First-principles data

- TaC(001)/m-HfO₂(001)/TaC(001) MIM structure, C vacancy (4.4 Å into the electrode from the electrode's outer plane; nearest its centre are Ta at 2.3 Å, Ta at 2.3 Å and Ta at 2.3 Å) in a stack: PBEsol on r²SCAN geometries (remark: atoms' shifts narrowly missed their lab check; one small model of the interface; the stack has a lower, rebuilt form) defect-induced initial-state Ta 4f binding-energy shift averaged over 3 atoms 2.3 Å from the defect center -0.17 eV, defect-induced initial-state Ta 4f binding-energy shift averaged over 3 atoms 2.4 Å from the defect center -0.19 eV, defect-induced initial-state C 1s binding-energy shift averaged over 3 atoms 3.1 Å from the defect center 0.07 eV, defect-induced initial-state C 1s binding-energy shift averaged over 8 atoms 3.2 Å from the defect center 0.05 eV